{"formula": "ordered Hf0.5Zr0.5Se2", "sg": "P-4m2, tetragonal", "case": "in the HfTiSe4 lattice", "xc": "DFT-PBE", "mean nearest-neighbour (NN) spacing [angstrom]": 2.652, "mean distance d_avg of the 4 nearest atoms from the Zr site [angstrom]": 2.658}
{"formula": "SbVS4", "sg": "P63/mmc", "case": "on the lattice of SbVSe4", "xc": "PBE+D3(BJ)", "mean nearest-neighbour (NN) spacing [angstrom]": 2.551, "mean distance d_avg of the 3 nearest atoms from the S site [angstrom]": 2.551}
{"formula": "Si4TaTiZr2", "sg": "Pm, monoclinic", "case": "under uniaxial strain of +3% in the [100] direction, other dimensions fixed", "xc": "DFT-PBEsol", "mean nearest-neighbour (NN) spacing [angstrom]": 2.549, "shortest Zr nearest-neighbour distance [angstrom]": 2.705, "longest center-to-vertex distance in the Zr coordination polyhedron [angstrom]": 2.947}
{"formula": "NbO2", "sg": "I41/amd, tetragonal", "case": "in the TiO2 lattice", "xc": "DFT-PBEsol", "mean nearest-neighbour (NN) spacing [angstrom]": 1.889, "mean distance d_avg of the 6 nearest atoms from the Nb site [angstrom]": 2.005}
{"formula": "ordered In0.5Al0.5P0.5Sb0.5", "sg": "Pmm2, orthorhombic", "case": "under +3% shear between [010] and [100]", "xc": "DFT-PBE", "mean nearest-neighbour (NN) spacing [angstrom]": 2.547, "shortest Sb nearest-neighbour distance [angstrom]": 2.655, "longest center-to-vertex distance in the Sb coordination polyhedron [angstrom]": 2.789}
{"formula": "rock-salt TiN", "sg": "Fm-3m", "case": "+1.6% uniaxial strain along [001], other dimensions held", "xc": "DFT-PBEsol", "mean nearest-neighbour (NN) spacing [angstrom]": 2.103, "shortest Ti nearest-neighbour distance [angstrom]": 2.103, "longest center-to-vertex distance in the Ti coordination polyhedron [angstrom]": 2.137}
{"formula": "In2N3Y", "sg": "P-3m1, trigonal", "case": "in the YSc2N3 lattice", "xc": "DFT-PBE", "mean nearest-neighbour (NN) spacing [angstrom]": 2.321, "mean distance d_avg of the 6 nearest atoms from the In site [angstrom]": 2.318}
{"formula": "Hf2AuAl3", "sg": "R-3m", "case": "+2.4% biaxial strain in the (11-20) plane, other dimensions held", "xc": "DFT (LDA)", "mean nearest-neighbour (NN) spacing [angstrom]": 2.774, "shortest Hf nearest-neighbour distance [angstrom]": 3.062, "longest center-to-vertex distance in the Hf coordination polyhedron [angstrom]": 3.307}
{"formula": "ordered AlP0.25As0.75", "sg": "Pmm2, orthorhombic", "case": "in the Ga4PAs3 lattice", "xc": "DFT-PBEsol", "mean nearest-neighbour (NN) spacing [angstrom]": 2.407, "mean distance d_avg of the 4 nearest atoms from the Al site [angstrom]": 2.426}
{"formula": "Cl6PbSi", "sg": "C2, monoclinic", "case": "under uniaxial strain of +2.4% in the [100] direction, other dimensions fixed", "xc": "PBE+D3(BJ)", "mean nearest-neighbour (NN) spacing [angstrom]": 2.315, "shortest Cl nearest-neighbour distance [angstrom]": 2.215, "longest center-to-vertex distance in the Cl coordination polyhedron [angstrom]": 2.254}
{"formula": "CaCd2O4Zn", "sg": "Pm, monoclinic", "case": "under +3.6% shear between [010] and [001]", "xc": "DFT-PBE", "mean nearest-neighbour (NN) spacing [angstrom]": 2.114, "shortest O nearest-neighbour distance [angstrom]": 1.978, "longest center-to-vertex distance in the O coordination polyhedron [angstrom]": 2.307}
{"formula": "ordered MoSe0.25Te1.75", "sg": "Pm, monoclinic", "case": "(001) biaxial strain, ε_∥ = +3%, ε_⊥ = 0", "xc": "rev-vdW-DF2", "mean nearest-neighbour (NN) spacing [angstrom]": 2.707, "shortest Mo nearest-neighbour distance [angstrom]": 2.577, "longest center-to-vertex distance in the Mo coordination polyhedron [angstrom]": 2.771}
{"formula": "Mn3FeSi4", "sg": "R3", "case": "+3% shear strain between [0001] and [11-20]", "xc": "DFT (LDA)", "mean nearest-neighbour (NN) spacing [angstrom]": 2.244, "shortest Mn nearest-neighbour distance [angstrom]": 2.238, "longest center-to-vertex distance in the Mn coordination polyhedron [angstrom]": 2.762}
{"formula": "GeO8Ti3", "sg": "Cmmm, orthorhombic", "case": "in the Sn3GeO8 lattice", "xc": "DFT-PBE", "mean nearest-neighbour (NN) spacing [angstrom]": 2.024, "mean distance d_avg of the 6 nearest atoms from the Ti site [angstrom]": 2.056}
{"formula": "S4TaW", "case": "nanosheet, biaxially strained in plane by +1.5%", "xc": "DFT-PBEsol", "mean nearest-neighbour (NN) spacing [angstrom]": 2.424, "separation of the outermost nuclei along the surface normal [angstrom]": 3.088, "shortest S nearest-neighbour distance [angstrom]": 2.417, "longest center-to-vertex distance in the S coordination polyhedron [angstrom]": 2.469}
{"formula": "LaTe", "sg": "P63/mmc, hexagonal", "case": "in the YTe lattice", "xc": "DFT-PBE", "mean nearest-neighbour (NN) spacing [angstrom]": 3.102, "mean distance d_avg of the 6 nearest atoms from the La site [angstrom]": 3.102}
{"formula": "F3RbZn", "sg": "Pm-3m, cubic", "case": "in the RbCdF3 lattice", "xc": "DFT-r2SCAN", "mean nearest-neighbour (NN) spacing [angstrom]": 2.391, "mean distance d_avg of the 6 nearest atoms from the Zn site [angstrom]": 2.208}
{"formula": "BaCeO2F2", "sg": "R3m", "case": "+1% biaxial strain in the (10-10) plane, other dimensions held", "xc": "DFT-PBE", "mean nearest-neighbour (NN) spacing [angstrom]": 2.363, "shortest O nearest-neighbour distance [angstrom]": 2.062, "longest center-to-vertex distance in the O coordination polyhedron [angstrom]": 2.934}
{"formula": "C6Cr4MoNb", "sg": "P-6m2, hexagonal", "case": "in the NbW4MoC6 lattice", "xc": "DFT-PBEsol", "mean nearest-neighbour (NN) spacing [angstrom]": 2.165, "mean distance d_avg of the 6 nearest atoms from the Cr site [angstrom]": 2.153}
{"formula": "AlAsNP", "sg": "P-6m2, hexagonal", "case": "in the AlBNAs lattice", "xc": "PBE+D3(BJ)", "mean nearest-neighbour (NN) spacing [angstrom]": 1.878, "mean distance d_avg of the 3 nearest atoms from the P site [angstrom]": 1.878}
{"formula": "ordered W0.5Mo0.5N", "sg": "Pmm2, orthorhombic", "case": "under uniaxial strain of +2% in the [100] direction, other dimensions fixed", "xc": "DFT-r2SCAN", "mean nearest-neighbour (NN) spacing [angstrom]": 2.180, "shortest N nearest-neighbour distance [angstrom]": 2.154, "longest center-to-vertex distance in the N coordination polyhedron [angstrom]": 2.237}
{"formula": "Al4As5In2P", "sg": "P3m1, trigonal", "case": "under +1.8% shear between [1-100] and [11-20]", "xc": "DFT-PBEsol", "mean nearest-neighbour (NN) spacing [angstrom]": 2.652, "shortest Al nearest-neighbour distance [angstrom]": 2.569, "longest center-to-vertex distance in the Al coordination polyhedron [angstrom]": 3.242}
{"formula": "PdPtSi2", "sg": "Pmn21, orthorhombic", "case": "under uniaxial strain of +1% in the [100] direction, other dimensions fixed", "xc": "DFT-PBEsol", "mean nearest-neighbour (NN) spacing [angstrom]": 2.425, "shortest Pt nearest-neighbour distance [angstrom]": 2.435, "longest center-to-vertex distance in the Pt coordination polyhedron [angstrom]": 2.904}
{"formula": "ordered Na0.5Li0.5NbO3", "sg": "R3, rhombohedral", "case": "under +0.75% shear between [0001] and [1-100]", "xc": "DFT-PBE", "mean nearest-neighbour (NN) spacing [angstrom]": 1.957, "shortest O nearest-neighbour distance [angstrom]": 1.878, "longest center-to-vertex distance in the O coordination polyhedron [angstrom]": 1.890}
{"formula": "PbSn4S5", "sg": "I4/mmm", "case": "on the lattice of PbSn4Se5", "xc": "DFT-r2SCAN", "mean nearest-neighbour (NN) spacing [angstrom]": 2.747, "mean distance d_avg of the 6 nearest atoms from the S site [angstrom]": 3.026}
{"formula": "BaO6PbZr2", "sg": "Pmm2, orthorhombic", "case": "(001) biaxial strain, ε_∥ = -3%, ε_⊥ = 0", "xc": "DFT-PBEsol", "mean nearest-neighbour (NN) spacing [angstrom]": 2.138, "shortest Ba nearest-neighbour distance [angstrom]": 2.773, "longest center-to-vertex distance in the Ba coordination polyhedron [angstrom]": 3.135}
{"formula": "ordered In0.5Ga0.5S", "case": "nanosheet", "xc": "DFT-PBEsol", "mean nearest-neighbour (NN) spacing [angstrom]": 2.433, "separation of the outermost nuclei along the surface normal [angstrom]": 4.926, "unit-cell parameter a [angstrom]": 3.701, "mean distance d_avg of the 3 nearest atoms from the S site [angstrom]": 2.433}
{"formula": "ordered In0.5Sc0.5N", "sg": "Cm, monoclinic", "case": "in the InGaN2 lattice", "xc": "DFT-PBEsol", "mean nearest-neighbour (NN) spacing [angstrom]": 2.034, "mean distance d_avg of the 4 nearest atoms from the Sc site [angstrom]": 2.023}
{"formula": "rutile O2Ti", "case": "(001) biaxial strain, ε_∥ = -3%, ε_⊥ = 0", "xc": "DFT-PBEsol", "mean nearest-neighbour (NN) spacing [angstrom]": 1.912, "shortest O nearest-neighbour distance [angstrom]": 1.912, "longest center-to-vertex distance in the O coordination polyhedron [angstrom]": 1.927}
{"formula": "Sr3TiRuO7", "sg": "I4mm", "case": "-4.5% biaxial strain in the (110) plane, other dimensions held", "xc": "DFT-PBEsol", "mean nearest-neighbour (NN) spacing [angstrom]": 2.024, "shortest O nearest-neighbour distance [angstrom]": 1.890, "longest center-to-vertex distance in the O coordination polyhedron [angstrom]": 1.970}
{"formula": "ordered PbS0.5Se0.25Te0.25", "sg": "Cmmm, orthorhombic", "case": "under uniaxial strain of +2% in the [010] direction, other dimensions fixed", "xc": "DFT-PBEsol", "mean nearest-neighbour (NN) spacing [angstrom]": 3.033, "shortest Se nearest-neighbour distance [angstrom]": 2.981, "longest center-to-vertex distance in the Se coordination polyhedron [angstrom]": 3.057}
{"formula": "GeInSbSe4", "sg": "R3m, rhombohedral", "case": "in the GeBiSbSe4 lattice", "xc": "PBE+D3(BJ)", "mean nearest-neighbour (NN) spacing [angstrom]": 2.682, "mean distance d_avg of the 3 nearest atoms from the In site [angstrom]": 2.641}